HSE06 hybrid DFT gives Cu_i migration in α-quartz germanium dioxide (space group P3121) (path: the lowest for long-range travel along one line, charge +2) (remark: a rival form or path lies close; the supercell may bias an open shell's anisotropy; not checked against measurements) a slope of the migration barrier with tensile biaxial strain in the (001) plane of -1 meV/%, a slope of the migration barrier with tensile strain under uniaxial stress along [100] (minimum over orientations) of -5 meV/% and a slope of the migration barrier with tensile strain under uniaxial stress along [100] (maximum over orientations) of 8 meV/%. HSE06 ΔSCF on r2SCAN+rVV10 geometries predicts that a Hf atom (bonded to 4 Cl, and to F of the surface) of intact adsorbed HfCl4 on (0001) surface of β-Si3N4 with 6.0 F/nm² and 6.0 NH/nm² (at a coverage of 0.67/nm²) (remark: not checked against measurements; less sure for a transition metal in a compound) has a core-level Hf 4f7/2 binding-energy shift (relative to Hf bonded to 4 Cl in gaseous HfCl4) of -1.10 eV.